r2SCAN+rVV10 run on Ac2CuO4 (I4/mmm, no. 139) finished: E_form = -2.9 eV/atom
r2SCAN run on B4Ir2Rh3Y2 (Fmmm, no. 69) finished: net spin moment = 0.0 μ_B/atom
r2SCAN run on Ca3Ge12Lu5Ni4 (Pmmm, no. 47) finished: net spin moment = 0.0 μ_B/atom
r2SCAN run on indium oxyfluoride (P4_2/m, no. 84) finished: net spin moment = 0.0 μ_B/atom